- TiRu2RhAl2 intermetallic (Cmmm, No. 65), +2.4% strain applied along the [010] axis: MACE-MPA-0 (machine-learned potential) E(ε) − E(0) 7.414 meV atom⁻¹, uniaxial stress (tension positive) 7.074 GPa
- Sn3TeSe8 (R-3m, No. 166), shear strain of +0.75% between the [11-20] and [0001] directions: HSE06+D3(BJ) E(ε) − E(0) 0.056 meV atom⁻¹, τ 0.096 GPa
- delafossite ScCuO2 (R-3m, No. 166), -3.6% strain applied along the [0001] axis: PET-MAD-S 1.6 (machine-learned potential) E(ε) − E(0) 17.46 meV atom⁻¹, uniaxial stress (tension positive) -11.81 GPa
- TaAu intermetallic (P4/nmm, No. 129), uniaxial ε_[100] = +2.4%, ε_⊥ = 0: PET-OMAD-S (machine-learned potential) E(ε) − E(0) 7.718 meV atom⁻¹, uniaxial stress (tension positive) 5.544 GPa
- ordered Zn0.5Hg0.5O (C2/c, No. 15), -1.5% equibiaxial strain in (001): r2SCAN meta-GGA E(ε) − E(0) 2.396 meV atom⁻¹, avg. in-plane stress (+ = tension) -1.830 GPa
- CdAlGaSe3Te (P1), -1.5% biaxial strain in the (100) plane: GGA-PBEsol E(ε) − E(0) 2.674 meV atom⁻¹, avg. in-plane stress (+ = tension) -1.073 GPa
- ZnGeO3 (Amm2, No. 38), +2% strain applied along the [010] axis: GGA-PBEsol E(ε) − E(0) 3.312 meV atom⁻¹, uniaxial stress (tension positive) 3.959 GPa
- Sr3Ga3Ge2SbO14 (P321, No. 150), biaxially strained by +3% in the (0001) plane, cell otherwise fixed: r2SCAN meta-GGA E(ε) − E(0) 16.30 meV atom⁻¹, avg. in-plane stress (+ = tension) 6.026 GPa
- Cs3H2F (Immm, No. 71), +0.75% equibiaxial strain in (001): SevenNet-l3i5 (machine-learned potential) E(ε) − E(0) 0.138 meV atom⁻¹, avg. in-plane stress (+ = tension) 0.087 GPa
- high-pressure clinoenstatite (MgSiO3), -1.5% equibiaxial strain in (001): MS1 E(ε) − E(0) 3.532 meV atom⁻¹, avg. in-plane stress (+ = tension) -3.495 GPa
- beta-Ga2O3, biaxially strained by +2.4% in the (100) plane, cell otherwise fixed: GGA-PBEsol E(ε) − E(0) 14.35 meV atom⁻¹, avg. in-plane stress (+ = tension) 8.597 GPa
- SiTe (Cmc21, No. 36), -3% equibiaxial strain in (010): rVV10 E(ε) − E(0) 14.98 meV atom⁻¹, avg. in-plane stress (+ = tension) -2.801 GPa
- WCoPt intermetallic (Imm2, No. 44), +1% strain applied along the [010] axis: PET-OMat-S (machine-learned potential) E(ε) − E(0) 0.572 meV atom⁻¹, uniaxial stress (tension positive) 1.423 GPa
- 3C-SiC, shear strain of +1.5% between the [110] and [001] directions: r2SCAN meta-GGA E(ε) − E(0) 1.894 meV atom⁻¹, τ 3.916 GPa
- GeSb2Se4 (R-3m, No. 166), -0.75% strain applied along the [0001] axis: r2SCAN+rVV10 E(ε) − E(0) 0.175 meV atom⁻¹, uniaxial stress (tension positive) -0.292 GPa
- Ag2CdSnS4 (silver cadmium tin sulfide) (Pm, No. 6), +1.5% strain applied along the [100] axis: PET-OMat-S (machine-learned potential) E(ε) − E(0) 0.941 meV atom⁻¹, uniaxial stress (tension positive) 0.810 GPa
- HgBe3S3Se (R3m, No. 160), uniaxial ε_[11-20] = +2%, ε_⊥ = 0: r2SCAN meta-GGA E(ε) − E(0) 2.734 meV atom⁻¹, uniaxial stress (tension positive) 2.429 GPa
- NaBrF2 (P63/mmc, No. 194), -1% strain applied along the [0001] axis: r2SCAN meta-GGA E(ε) − E(0) 0.317 meV atom⁻¹, uniaxial stress (tension positive) -0.554 GPa
- Ba6SrCa2Zn3 intermetallic (Cmm2, No. 35), +3% equibiaxial strain in (001): r2SCAN+rVV10 (remark: doubtful) E(ε) − E(0) 7.363 meV atom⁻¹
- ScAuGe (scandium gold germanide) (F-43m, No. 216), -0.8% strain applied along the [111] axis: r2SCAN meta-GGA E(ε) − E(0) 0.673 meV atom⁻¹, uniaxial stress (tension positive) -1.251 GPa
- CoIr3Sb4Te4 (R3, No. 146), +2.4% equibiaxial strain in (0001): r2SCAN meta-GGA E(ε) − E(0) 18.19 meV atom⁻¹, avg. in-plane stress (+ = tension) 5.269 GPa
- BiSbV2O8 (P2, No. 3), biaxially strained by +4.5% in the (100) plane, cell otherwise fixed: PET-OMat-S (machine-learned potential) E(ε) − E(0) 8.947 meV atom⁻¹, avg. in-plane stress (+ = tension) 1.670 GPa
- Cu2HgZrSe2Te2 (Fmm2, No. 42), biaxially strained by +2% in the (100) plane, cell otherwise fixed: r2SCAN+D3(BJ) E(ε) − E(0) 8.331 meV atom⁻¹, avg. in-plane stress (+ = tension) 2.387 GPa
- Ge2Sn4Se5Te (P3m1, No. 156), -0.5% equibiaxial strain in (11-20): N12 E(ε) − E(0) 0.399 meV atom⁻¹, avg. in-plane stress (+ = tension) -0.336 GPa